crystal; case; method; remark; a_iso(²⁷Al) [MHz]; axial part b of the aluminum-27 hyperfine interaction (A∥ = A_iso + 2b) [MHz]
AlN (aluminum nitride); vacancy–gallium complex (VAl–GaAl), charge 0, spin 3/2, about Cs symmetry, nucleus: Al with 4 N at 1.86 to 1.89 Å, 1.86 Å from the atom with the most spin, mean of 2 alike, the higher in isotropic coupling's size of 2 such; HSE; the isotropic part lacks core polarization; -8.60; 0.39